Calculated properties

When the ligand transfer O* + BBr3 → O-BBr2* + Br*, which hands Br to a top Ga atom (originally bonded to 3 O) on clean (010)-oriented β-Ga2O3 slab (1.37 nm² slab cell) is calculated with HSE06-D3(BJ)//r²SCAN+rVV10 (remark: not checked against measurements; the surface is metastable, as it has a lower form), the ΔE_ads before reaction (negative if bound) is -2.90 eV, the energy of the product relative to the separated reactants is -4.78 eV and the reaction energy relative to the separated reactants, at the most favorable site found is -4.84 eV.
We ran r²SCAN on interstitial C next to interstitial F in diamond cubic Si in Fd-3m (charge -1, Cs symmetry, atom: the defect's F, with 1 Si as neighbours) (remark: further local modes may be missing) and found that its ω_E (stiffest axis, all other atoms clamped) is 575 cm-1, its Einstein wavenumber along the intermediate principal axis (all other atoms fixed) is 275 cm-1 and its lowest principal Einstein frequency of the atom with the rest of the lattice held fixed is 238 cm-1.
We ran optB88-vdW//rev-vdW-DF2 on Si3H8 on Si-terminated TaSi2(10-12) (remark: the same calculation in rev-vdW-DF2 missed its lab check; some starts fell apart, so it may be short-lived) and found that its surface binding energy of the adsorbate, E_b (negative if bound) is -1.01 eV and its energy of formation from SiH4(g) and H2(g) is -0.82 eV.
We ran r²SCAN+rVV10 on SiH2Cl2(ads) on bare cubic-phase TaN(100), distorted (adsorbed without dissociation, 0.65/nm²) (remark: the thin slab distorts; the surface is metastable, as it has a lower form; at best metastable, as a reacted form is lower in r2SCAN+rVV10) and found that its surface distortion energy is 0.47 eV, its adsorbate contribution to the deformation energy is 2.82 eV, its interaction energy (E_int) of the distorted fragments, adsorbate and surface is -5.86 eV, its nonlocal dispersion contribution to the adsorption energy is -0.44 eV, its ZPE change on adsorption is 0.02 eV and its highest adsorbate harmonic frequency is 2255 cm-1.
We ran scalar-relativistic r²SCAN on the Tc–I pair (neutral atoms, isolated) (lowest electronic state found, positive when I carries the partial positive charge) and found that its electric dipole moment μ(r = 2.4 Å) is -0.30 D.
We ran harmonic transition-state theory on r²SCAN+rVV10//rev-vdW-DF2 on ligand loss from Al(N(CH3)2)2Br* to give Al(N(CH3)2)Br* and N(CH3)2* on aluminum-terminated γ-TiAl(110) (remark: the same calculation in rev-vdW-DF2 missed its lab check on barriers; the slab's lower magnetic state isn't used) and found that its log10 of the forward rate coefficient in s⁻¹ at 200 °C is 4.2, its log10 of the forward rate coefficient in s⁻¹ at 300 °C is 5.8, its log10 of the forward rate coefficient in s⁻¹ at 400 °C is 6.9, its log10 of the reverse rate constant in s⁻¹ at 300 °C, per site at unit coverages is 6.1 and its log₁₀ of the surface reaction probability per collision from the gas phase at 300 °C is 0.0.
We ran detailed balance with unit sticking on rev-vdW-DF2 on CH4 adsorbed on the Si-terminated HfSi(210) surface (b < c < a) (remark: this method missed its lab check on binding energies) and found that its log10 of the thermal desorption rate constant k_des in s⁻¹ at 200 °C is 11.5, its log10 of the thermal desorption rate constant k_des in s⁻¹ at 300 °C is 11.9 and its log10 of the thermal desorption rate constant k_des in s⁻¹ at 400 °C is 12.1.
We ran scalar-relativistic Hartree-Fock on an isolated pair of neutral Br and Os atoms (lowest electronic state found, classical scattering by the repulsive part of the potential, by centre-of-mass energy) (remark: not checked against measurements) and found that its momentum-transfer cross section at 100 eV is 4.96 Å², its momentum-transfer cross section at 300 eV is 3.21 Å², its momentum-transfer cross section at 1000 eV is 1.80 Å² and its momentum-transfer cross section at 3000 eV is 0.998 Å².
We ran r²SCAN on the (32-51) twin boundary in hexagonal close-packed hafnium and found that its smallest distance between two Hf atoms is 2.80 Å.
When an unsupported w-ZnO(10-10) film (P6_3mc, 6 cation layers) (2×1 cell, with 1 × (3 O replaced by 2 N) on each face per 34 Å² cell) is calculated with r²SCAN on r²SCAN+rVV10 geometries (remark: not checked against measurements), the specific surface energy (mean of both faces, relative to the crystal and free NH3 and H2O at 0 K) is 3.18 J/m2, the energy relative to the bulk wurtzite (P63mc) phase and free NH3 and H2O at 0 K is 555.3 meV per cation, the total energy change from the clean film per replacement of 3 O by 2 N, with NH3 uptake and H2O release (exothermic if negative) is 4.320 eV and the absolute value of the vacuum-level discontinuity across the film is 0.01 eV.
When the reaction SiHF3* → SiF3* + H* on W(110) is calculated with RPBE//rev-vdW-DF2 (remark: not checked against measurements), the ΔE_r (each adsorbed species calculated separately) is -1.31 eV.
When the reaction 1/2 [IrCl3]2(g) + 1/2 Si2H6(g) → IrSi(s) + 3 HCl(g) is calculated with ωB97M-V with measured sublimation enthalpies and rev-vdW-DF2's formation energy of the solid (remark: this method missed its lab check), the ΔH_rxn(298 K) is -4.07 eV.
When the 39°-misoriented asymmetric (2 -1 2)/(3 -7 14) grain boundary in C11b-phase WSi2 is calculated with RPBE (remark: not checked against measurements; a lower structure may exist), the γ_GB is 2.11 J/m2.
When 2H-WS2 (P63/mmc) with Nb on 12.5% of the W sites (2.3×10²¹ cm⁻³) (bulk layered crystal, periodic array of neutral dopants, at the undoped r2SCAN+rVV10 lattice, no spin-orbit coupling) is calculated with HSE06 on r²SCAN+rVV10 geometries (remark: not checked against measurements), the number of free holes per dopant atom is 1 and the calculated E_g (undoped host) is 1.576 eV.
We ran HSE06-D3(BJ)//r²SCAN+rVV10 on the reaction H* + H* → H2(g) (recombinative desorption) at the two atoms of one dimer (Si-H and Si-H) on Si(001)-(2×1)-H surface, one C atom located just below the surface reaction site (in-plane supercell area 2.36 nm²) (remark: not checked against measurements) and found that its reaction energy to the separated products is 2.28 eV, its surface reaction energy excluding product desorption is 2.18 eV and its desorption energy of the gaseous product is 0.10 eV.
We ran r²SCAN on a Ga atom (bonded to 4 O; to 5 O without the defect; 2.21 Å from the defect) at an O vacancy (charge +2; the missing O was bonded to 1 In and 2 Ga; nearest metals Ga at 1.9 Å, Ga at 2.2 Å, In at 2.3 Å, Zn at 2.8 Å and Zn at 2.9 Å) in amorphous InGaZnO4 (remark: not checked against measurements; a learned potential made the glass; without the cell's charged background, about 0.2 eV higher per unit of positive charge; with the core hole its sign may differ) and found that its Ga 1s XPS binding energy shift (initial-state approximation) referenced to the mean of all Ga sites in the defect-free film is 0.24 eV and its initial-state chemical shift of the Ga 1s XPS binding energy from the same atom's defect-free value is 0.02 eV.